SiOCH model surface of methylated a-SiO$_2$ (2.8 Si-CH$_3$/nm², 1.4 OH/nm²), reaction [C3H8Si]H* + RuO4 → [C3H8Si]ORuO2(OH)* at a full inhibitor layer of (dimethylamino)trimethylsilane (bound by SiMe3(NMe2) + H* → SiC3H9* + C2H7N; 0.7 per nm²), supercell area of 1.45 nm²; r2SCAN+rVV10 (remark: an unconfirmed saddle; one patch of a glass that a learned potential made; the slab may have a lower form); TS bond length of the reacting H–O pair 1.12 Å; TS bond length of the reacting C–O pair 2.33 Å; TS bond length of the reacting C–H pair 1.46 Å
clean (0001) facet of Ru, reaction [C6H5N]H* + Hf(OtBu)4 → [C6H5N]Hf(OtBu)3* + tBuOH (Hf(OtBu)4 = tetrakis(tert-butoxo)hafnium) at a full inhibitor layer of aniline (bound by aniline → C6H6N* + ½ H2; 1.9 per nm²), supercell area of 1.57 nm²; r2SCAN+rVV10; TS bond length of the reacting H–O pair 1.19 Å; TS bond length of the reacting Hf–N pair 2.21 Å; TS bond length of the reacting N–H pair 1.35 Å; TS bond length of the reacting Hf–O pair 2.24 Å
bare Cu(111), reaction [C4H9O3P]H* + RuO4 → [C4H9O3P]ORuO2(OH)* at a full inhibitor layer of butylphosphonic acid (bound by BuPO3H2 → PC4H10O3* + ½ H2; 5.4 per nm²), 1.48 nm² cell; r2SCAN+rVV10; TS bond length of the reacting H–O pair 1.15 Å; TS bond length of the reacting C–O pair 2.42 Å; TS bond length of the reacting C–H pair 1.43 Å
amorphous HfO2 with 6.7 OH per nm², reaction O-H* + Hf(MeCp)2Me(OMe) → O-Hf(MeCp)2Me* + MeOH (Hf(MeCp)2Me(OMe) = methoxo(methyl)bis(methylcyclopentadienyl)hafnium) at a full inhibitor layer of (dimethylamino)trimethylsilane (bound by SiMe3(NMe2) + H* → SiC3H9* + C2H7N; 2.5 per nm²), less one molecule per cell,, 1.19 nm² cell; r2SCAN+rVV10 (remark: one patch of a glass that a learned potential made); smaller reactive H-O separation at the transition state 1.05 Å; TS H···O distance, longer reacting contact 1.42 Å; smaller reactive Hf-O separation at the transition state 2.28 Å; TS Hf···O distance, longer reacting contact 2.32 Å